Calculated properties

low-density amorphous InGaZnO4 (5.53 g/cm³), O atom (bonded to 2 Ga and 1 Zn; 2.88 Å from the defect) at interstitial H (charge -1; as H on metal; nearest metals Zn at 1.7 Å, In at 1.9 Å, Ga at 3.1 Å, Ga at 3.4 Å and Zn at 3.4 Å) | HSE06 on r2SCAN geometries (remark: such values missed their lab check; a learned potential made the glass; usually not the lowest form at this charge) | oxygen-17 quadrupolar coupling C_Q 5.73 MHz